compound & space group & theory & average volume per atom [Å³ per atom] \\
\hline
SnSiO4 & Cmmm, no. 65 & MACE-MPA-0 (machine-learned potential) & 10.2 \\
MgLa2SnO6 & R-3, no. 148 & DFT (LDA) & 12.5 \\
ZrVAg & P4/nmm & SG4 & 17.3 \\
CuZnI3Br & P1, no. 1 & rVV10 & 33.1 \\